At the DFT-PBEsol level, orthorhombic Ga2ScAlP4 (I212121, #24) shows a mean distance from Sc to its 4 nearest neighbours of 2.521 Å.
At the DFT-r2SCAN level, monoclinic Sc3B5N8 (Cm, #8) shows a mean distance from Sc to its 4 nearest neighbours of 2.185 Å.
According to DFT-PBEsol, ScBi3O4Se2 (Amm2) has a mean distance from Sc to its 4 nearest neighbours of 2.078 Å.
At the DFT-PBEsol level, monoclinic ScGaAl2O6 (Pm, #6) shows a mean distance from Sc to its 4 nearest neighbours of 2.004 Å.
At the DFT-PBEsol level, orthorhombic ScBiO2S (Cmcm, #63) shows a mean distance from Sc to its 4 nearest neighbours of 2.056 Å.
At the DFT-PBE level, monoclinic InSc3Al2N6 (Cm, #8) shows a mean distance from Sc to its 4 nearest neighbours of 2.104 Å.
At the DFT-PBE level, monoclinic InGaSc2O6 (Cm, #8) shows a mean distance from Sc to its 4 nearest neighbours of 2.078 Å.
According to DFT-PBEsol, orthorhombic Ga4ScAl3P8 (Fmm2, #42) has a mean distance from Sc to its 4 nearest neighbours of 2.515 Å.